AlMe2(OiPr) adsorbed on β-Si3N4(0001) with 6.0 F and 6.0 NH per nm², not dissociated, surface concentration 0.67E14 cm-2 by HSE06-D3//r2SCAN+rVV10 (remark: not checked against measurements; counts from the monomer, though the vapour can be largely dimers; at best metastable, as a reacted form is lower in r2SCAN+rVV10) → adsorption energy, defined as E(adsorbate/surface) − E(surface) − E(free adsorbate) -0.99 eV
Hf0.5Zr0.5O2:Er (Pca2₁, 12.5% cation-site substitution, 3.12% of O sites vacant for charge balance), zero external stress, random alloy modelled by one Hf14Zr14Er4O62 SQS by HSE06 hybrid DFT (remark: not checked against measurements) → B_H 201 GPa, shear modulus (Voigt–Reuss–Hill average) 90 GPa
pristine TiN(100), ordered monolayer of the thiol C6H6S (R-SH → RS* + ½ H2, R = phenyl), surface density 3.2 molecules per nm², 2 in each cell by optB88-vdW on rev-vdW-DF2 geometries (remark: not checked against measurements) → energy of reaction per attached molecule starting from the unfunctionalised substrate and the gas (negative if downhill) -1.86 eV
a-SiCN:H (39 at.% H, Si36N22C28H54), reaction Si-C + H2O → Si-OH + H-C of one molecule with one Si-C bond, for one representative 1.89 Å Si–C bond, attacked Si coordinated by 3 N and 1 C, leaving C by 2 H and 2 Si, at 107°, 110° and 115° to the breaking bond by r2SCAN+rVV10 (remark: barely checked against measurements; the glass is a bond-switching model; probably about 0.2 eV too low, to judge by coupled cluster on molecules) → transition-state energy relative to the gas-phase molecule and pristine glass 2.36 eV, energy barrier relative to the most stable pre-reaction complex at the bond 2.82 eV
zinc blende GaN with Zn on 2.08% of the cation sites and O on 2.08% of the anion sites, stress-free, one quasi-random Ga47ZnN47O cell by HSE06 on r2SCAN+rVV10 geometries (remark: not checked against measurements) → total energy difference with respect to the wurtzite phase 19.1 meV per formula unit
the gas-phase reaction BHEt2 → BEt2 + H by a collision-limit estimate on r2SCAN-D4//PBE0-D3(BJ) (remark: not checked against measurements) → log10 of the upper limit to the high-pressure-limit rate constant (s⁻¹) at 200 °C -28.7, log10 of the upper limit to the high-pressure-limit rate constant (s⁻¹) at 300 °C -20.7, log10 of the upper limit to the high-pressure-limit rate constant (s⁻¹) at 400 °C -15.1
rock salt-type AlN:Zn,Zr (8.33% Zn, 8.33% Zr, relative to all cations), zero external stress, random alloy modelled by one Al40Zn4Zr4N48 SQS by HSE06 on r2SCAN+rVV10 geometries (remark: this method missed its lab check) → computed band gap E_g (counting any defect levels) 3.05 eV
hexagonal Ca-Pb compound Ca5Pb3 (space group P63/mcm), r2SCAN-optimized geometry by r2SCAN meta-GGA → ρλ along the a axis at constant λ 72.2 ×10⁻¹⁶ Ω m², (ρ₀λ)_c, constant mean free path 17.2 ×10⁻¹⁶ Ω m², ratio λ/⟨σ⟩ of mean free path to direction-averaged conductivity (constant λ) 35.0 ×10⁻¹⁶ Ω m²